amorphous multicomponent oxide with In, Ga and Zn cations in a mole ratio of 2:1:1, O atom (bonded to 2 In and 1 Ga; 3.69 Å from the defect) at an O vacancy holding one H (charge +1; as H on metal; the missing O was bonded to 1 Ga and 2 Zn; nearest metals Ga at 1.9 Å, Zn at 2.0 Å, Zn at 2.8 Å, Zn at 3.0 Å and Zn at 3.3 Å)
functional: LAK on r2SCAN geometries
remark: such values missed their lab check; a learned potential made the glass
C_Q (e²qQ/h) of ¹⁷O: 4.44 MHz

Hf(OiPr)4 adsorbed on Mo(110), with half a layer of O in threefold hollows (2×1), coverage 0.55 per nm², intact
functional: r2SCAN+rVV10
remark: not checked against measurements; counts from the monomer, though the vapour can be largely dimers
E_slab+ads − E_slab − E_ads,free: -3.24 eV

MeSH adsorbed on α-cristobalite SiO2(101) with 2.4 OSiMe3 and 2.4 OH per nm², coverage 0.61 per nm², intact
functional: HSE06-D3//r2SCAN+rVV10
remark: not checked against measurements; distant slab atoms move, so it may depend on the cell's size; one of several forms of this termination
E_slab+ads − E_slab − E_ads,free: -0.52 eV

bare W(110), reaction [C5H4N]* + Mo(PhEt)2 → [C5H4N]Mo(PhEt)* + PhEt (Mo(PhEt)2 = bis(ethylbenzene)molybdenum) at a full inhibitor layer of pyridine (bound by pyridine → C5H4N* + ½ H2; 4.7 per nm²), 1.48 nm² cell, gas at 10 Pa
functional: transition-state theory on rev-vdW-DF2//r2SCAN+rVV10
remark: not checked against measurements; from a constrained structure, not a true saddle; with estimated vibrations
log10 of the rate constant from the adsorbed state in s⁻¹ at 250 °C: -34.4

amorphous In-Ga-Zn oxide (In:Ga:Zn = 1:2:1), Zn atom (bonded to 3 O; to 4 O without the defect; 2.89 Å from the defect) at interstitial H (charge -1; as a hydroxyl; nearest metals Ga at 2.4 Å, Zn at 2.5 Å, Zn at 2.5 Å, In at 2.6 Å and Ga at 2.8 Å)
functional: DFT (r2SCAN)
remark: such values missed their lab check; a learned potential made the glass; metals trap two of the electrons, and in HSE06 such forms are almost never as stable as charge +1
nuclear quadrupole coupling constant C_Q of ⁶⁷Zn: 17.8 MHz
EFG tensor asymmetry: 0.82

Cl-precovered (5.5 nm⁻²), Al-terminated θ-CuAl₂(001) with adsorbed Al(CH₃)₃, 1.46 nm² cell
functional: optB88-vdW//rev-vdW-DF2
remark: the same calculation in rev-vdW-DF2 missed its lab check on clean surfaces; the surface itself rearranges; the layer rearranges into a higher form than its reference, and a lower one may exist; it binds differently on the clean surface
E_ads − E_ads(clean surface), positive if weaker: 0.07 eV

V_O in amorphous In-Ga-Zn-O (In:Ga:Zn = 1:1:4 at. ratio)
functional: hybrid DFT (HSE06)
remark: a learned potential made the glass; not checked against measurements
std. dev. over sites of the lowest single-hop barrier for the vacancy to move, charge +2: 0.32 eV

1H-MoS₂ monolayer, free-standing, with two side-by-side S vacancies in the upper S plane and one Sr atom, where it lands from below
functional: r2SCAN+rVV10
Bader effective charge of Sr, positive for electron loss: 1.56 e
Hirshfeld spin population of Sr, N↑ − N↓: 0.00 μB
net magnetic moment (spin): 0 μB
minimum Sr–S distance: 2.72 Å

substrate-free ZrO₂ film with a thickness of 8 cation layers, cut parallel to the (101) plane of the polar Pca21 crystal, polar axis c, at -3% biaxial strain, with 1 × (OH⁻ added on the positive face and H⁺ added on the negative face) per 35 Å² cell
functional: r2SCAN+rVV10
remark: not checked against measurements
polar displacement ratio u_mid/u_bulk (mid-film component along u_bulk): 109 %
modulus of the in-plane polar displacement uIP (cations relative to anions, slab centre): 0.234 Å
polar shift of the cation sublattice against the anion sublattice at the slab center, toward the positive face: 0.248 Å

F₂ on m-HfO₂(1̄11) bearing 2.3 singly coordinated OH, 2.3 bridging OH and 2.3 molecular H₂O per nm², coverage 0.76 per nm², reacted: split into 2 × F (on Hf), 1 F-F bond opened
functional: rev-vdW-DF2//r2SCAN+rVV10
remark: not checked against measurements; other products may be lower
adsorption energy of the reacted state relative to the gas-phase molecule (negative if exothermic): -3.65 eV

low-density amorphous InGaZnO₄ (5.24 g/cm³), Zn atom (neighbours O at 1.90, 1.99 and 2.12 Å; nearest metal In at 2.96 Å; 2.27 Å from the defect) at an O vacancy (charge +1; the missing O was bonded to 1 In and 3 Zn; nearest metals In at 1.9 Å, Zn at 2.3 Å, Zn at 2.3 Å, Zn at 2.5 Å and Ga at 3.8 Å)
functional: LAK on r2SCAN geometries
remark: not checked against measurements; a learned potential made the glass; the isotropic part lacks core polarization; this form is never the stable one in HSE06
isotropic HFCC of ⁶⁷Zn: 86.0 MHz
principal ⁶⁷Zn hyperfine coupling constant of smallest magnitude: 80.0 MHz
intermediate-magnitude principal value of the ⁶⁷Zn hyperfine tensor: 82.0 MHz
⁶⁷Zn hyperfine principal value (largest in magnitude): 95.0 MHz

gaseous Zr(CH2SiMe3)Cl3, name: trichloro(trimethylsilylmethyl)zirconium
functional: ωB97M-V without VV10//ωB97X-D3(BJ)
remark: not checked against measurements
isotropic static electronic polarizability: 23.5 Å3

a-Si₃N₄ with 4.3 NH₂/nm² and 4.3 NH/nm², reaction N-H* + HfCp2Me2 → N-Hf(C5H5)Me2* + CpH (HfCp2Me2 = bis(cyclopentadienyl)dimethylhafnium), 1.16 nm² cell, gas at 10 Pa
functional: transition-state theory on rev-vdW-DF2//r2SCAN+rVV10
remark: this method missed its lab check on sticking probabilities; an approximate top, which may be no true saddle; its edge-sharing tetrahedra may be unusually reactive; one patch of a glass that a learned potential made; the slab has a lower form; with estimated vibrations
log₁₀ of the net reaction rate per surface site (s⁻¹) at 150 °C, side reactions ignored: -16.3
log₁₀ of the net reaction rate per surface site (s⁻¹) at 250 °C, side reactions ignored: -13.6
log₁₀ of the net reaction rate per surface site (s⁻¹) at 350 °C, side reactions ignored: -11.7
log₁₀ of the net reaction rate per surface site (s⁻¹) at 450 °C, side reactions ignored: -10.3

monolayer GaSe-type AlS on a polar monolayer of CuInP2S6, √3×√3 on 1×1 cells, rotated by 30°, the polar layer strained to fit, the polar layer's dipole away from GaSe-type AlS, which lies on its side without the Cu
functional: optB86b-vdW
remark: not checked against measurements
interlayer adhesion energy: 19.57 meV Å⁻²
interlayer spacing d (between the facing atomic planes): 3.170 Å
electrostatic potential difference (top vacuum minus bottom vacuum): -0.404 V

a free-standing (11-20) film of 4 cation layers cut from hexagonal (P-3m1) La2O3, indexed on a 3.9 × 3.9 × 6.1 Å cell, bare
functional: r2SCAN+rVV10
remark: not checked against measurements; the k-mesh can miss a band edge
ionisation energy (mean of both faces): 4.14 eV
E_vac − E_CBM averaged over both faces: 0.96 eV
computed electronic band gap (counting any surface states): 3.17 eV

N_O in amorphous In-Ga-Zn-O (In:Ga:Zn = 10:1:1), at an O site originally bonded to In at 2.09 Å, In at 2.15 Å, In at 2.18 Å
functional: hybrid DFT (HSE06)
remark: a learned potential made the glass; not checked against measurements, and a related check on crystals missed; one site in one model
(−1/+1) charge transition level above the VBM: 1.67 eV